Simulation summary

DFT-r2SCAN run on orthorhombic Al2Si2O7 (Pmn2_1) finished: max. principal κL (300 K, BTE, r2SCAN) = 6.26 W m⁻¹ K⁻¹
r2SCAN+rVV10 run on tetragonal GaPO4 (I-4), temperature: 300 finished: max. principal κL (300 K, BTE, r2SCAN) = 6.84 W m⁻¹ K⁻¹, κL (avg., isotopically pure, 300 K, r2SCAN-BTE) = 6.32 W m⁻¹ K⁻¹, relative weight of four-phonon processes in the scattering of heat-conducting phonons at 300 K (r2SCAN Boltzmann transport) = 50.8 %, phonon mean free path at 50% cumulative lattice thermal conductivity at 300 K (BTE, r2SCAN) = 19.4 nm, κ_lat along the a axis at 300 K from the phonon Boltzmann equation in r2SCAN = 6.84 W m⁻¹ K⁻¹, κ_lat,b (300 K, BTE, r2SCAN) = 6.84 W m⁻¹ K⁻¹
DFT-r2SCAN run on monoclinic Ga7BN8 (Cm) finished: max. principal κL (300 K, BTE, r2SCAN) = 52.97 W m⁻¹ K⁻¹
DFT-r2SCAN run on orthorhombic ordered HgAs1.5P0.5 (P2_12_12_1), temperature: 300 finished: max. principal κL (300 K, BTE, r2SCAN) = 0.60 W m⁻¹ K⁻¹, κL (avg., isotopically pure, 300 K, r2SCAN-BTE) = 0.55 W m⁻¹ K⁻¹, relative weight of four-phonon processes in the scattering of heat-conducting phonons at 300 K (r2SCAN Boltzmann transport) = 22.6 %, phonon mean free path at 50% cumulative lattice thermal conductivity at 300 K (BTE, r2SCAN) = 52.2 nm, κ_lat along the a axis at 300 K from the phonon Boltzmann equation in r2SCAN = 0.60 W m⁻¹ K⁻¹, κ_lat,b (300 K, BTE, r2SCAN) = 0.53 W m⁻¹ K⁻¹